Computed values

When the hcp Ru(0001) / about 10 Å of melt-quenched TaN / fcc Cu(111) junction (the lowest in energy of 3 small samples, listed from the bottom up, matched at 12:13 surface cells, strained by up to 1.4%, each crystal's close-packed rows turned from the last one's by 16°) is calculated with DFT-r2SCAN (remark: a learned potential made the glass), the mean Bader charge of the interlayer's Ta atoms is 1.82 e and the mean Bader charge of the interlayer's N atoms is -1.68 e.

When the CsCl-type NiAl(110) / about 10 Å of melt-quenched TaN / CsCl-type NiAl(110) junction (the lowest in energy of 3 small samples, listed from the bottom up, close-packed rows parallel) is calculated with DFT-r2SCAN (remark: a learned potential made the glass), the mean Bader charge of the interlayer's Ta atoms is 1.70 e and the mean Bader charge of the interlayer's N atoms is -1.71 e.